Computed values

| Crystal | Case | Functional | Remark | Result |
|---|---|---|---|---|
| a-Ga-Zn-O (cation ratio Ga:Zn = 2:1) | O atom (neighbours Ga at 1.93 Å (which has 4 O), Ga at 2.01 Å (4 O), Zn at 2.10 Å (4 O), Zn at 2.12 Å (4 O); 2.54 Å from the defect) at an O vacancy (charge +2; the missing O was bonded to 2 Ga and 1 Zn; nearest metals Ga at 2.0 Å, Ga at 2.4 Å, Zn at 2.9 Å, Ga at 3.0 Å and Zn at 3.7 Å), broadened by 1 eV, energy scale aligned to the experimental peak of ZnO | r²SCAN with half a core hole | not checked against measurements; a learned potential made the glass; includes a lasting rearrangement of the glass | peak cross-section of the O K-edge absorption (1st of 3 peaks) 1.87 Mb; peak cross-section of the O K-edge absorption (2nd of 3 peaks) 0.95 Mb; peak cross-section of the O K-edge absorption (3rd of 3 peaks) 0.61 Mb |
| amorphous Ga-Zn oxide (Ga:Zn = 1:2) | O atom (neighbours Ga at 1.80 Å (which has 4 O), Ga at 1.84 Å (5 O), Zn at 2.01 Å (4 O)), defect-free, quenched sample 4, 1 eV broadening, energy scale calibrated to ZnO's measured peak | r²SCAN with a full core hole | not checked against measurements; a learned potential made the glass | peak cross-section of the O K-edge absorption (1st of 4 peaks) 1.09 Mb; peak cross-section of the O K-edge absorption (2nd of 4 peaks) 0.88 Mb; peak cross-section of the O K-edge absorption (3rd of 4 peaks) 0.51 Mb; peak cross-section of the O K-edge absorption (4th of 4 peaks) 0.53 Mb |
| In$_2$O$_3$ in the amorphous phase | O atom (neighbours In at 2.08 Å (which has 5 O), In at 2.12 Å (3 O), In at 2.15 Å (6 O); 2.79 Å from the defect) at an O vacancy (charge 0; the missing O was bonded to 3 In; nearest metals In at 1.8 Å, In at 2.0 Å, In at 2.6 Å, In at 3.5 Å and In at 3.8 Å), broadened by 1 eV, energy scale aligned to the experimental peak of ZnO | r²SCAN with a full core hole | not checked against measurements; a learned potential made the glass; the structure isn't a minimum in HSE06 | peak cross-section of the O K-edge absorption (1st of 2 peaks) 0.81 Mb; peak cross-section of the O K-edge absorption (2nd of 2 peaks) 0.69 Mb |
| amorphous InGaZnO4 of low density (5.53 g/cm³) | O atom (neighbours Ga at 1.98 Å (which has 5 O), In at 2.08 Å (5 O), In at 2.24 Å (6 O), Zn at 2.30 Å (5 O)), defect-free, quenched sample 7, 1 eV broadening, energy scale calibrated to ZnO's measured peak | r²SCAN with a full core hole | not checked against measurements; a learned potential made the glass | peak cross-section of the O K-edge absorption (the only peak) 1.30 Mb |
| In-Ga-Zn oxide (amorphous, 2:3:1 metal atomic ratio) | O atom (neighbours Ga at 1.85 Å (which has 4 O), Ga at 1.95 Å (5 O), Ga at 1.96 Å (4 O)), defect-free quenched configuration #3, spectral broadening 1 eV, measured ZnO peak used as the energy calibration standard | r²SCAN with a full core hole | not checked against measurements; a learned potential made the glass | peak cross-section of the O K-edge absorption (1st of 3 peaks) 1.10 Mb; peak cross-section of the O K-edge absorption (2nd of 3 peaks) 0.89 Mb; peak cross-section of the O K-edge absorption (3rd of 3 peaks) 0.68 Mb |
| amorphous In-Zn oxide (In:Zn = 2:1) | O atom (neighbours Zn at 1.98 Å (which has 4 O), In at 2.10 Å (6 O), Zn at 2.11 Å (5 O), In at 2.15 Å (7 O)), defect-free, quenched sample 4, 1 eV broadening, energy scale calibrated to ZnO's measured peak | LAK with a full core hole on r²SCAN geometries | not checked against measurements; a learned potential made the glass | peak cross-section of the O K-edge absorption (1st of 3 peaks) 1.12 Mb; peak cross-section of the O K-edge absorption (2nd of 3 peaks) 0.75 Mb; peak cross-section of the O K-edge absorption (3rd of 3 peaks) 0.49 Mb |